Calculated properties

* SnGeMo2O8 (No. 44): r2SCAN (remark: not the ground state) mean bond length at the Ge site for 6-fold coordination 1.921 Å
* Zn2SnGe2O8 (No. 12): r2SCAN mean bond length at the Ge site for 6-fold coordination 1.916 Å, mean bond length at the Sn site for 6-fold coordination 2.054 Å
* Mg2SnGe2O8 (No. 12): r2SCAN mean bond length at the Ge site for 6-fold coordination 1.916 Å, mean bond length at the Sn site for 6-fold coordination 2.051 Å
* Ti3GeO8 (No. 21): r2SCAN mean bond length at the Ge site for 6-fold coordination 1.895 Å
* Ge5Se6 (No. 12): r2SCAN mean bond length at the Ge site for 6-fold coordination 2.753 Å
* TiGe3Te8 (No. 3): r2SCAN mean bond length at the Ge site for 6-fold coordination 2.993 Å, mean bond length at the Ti site for 6-fold coordination 2.768 Å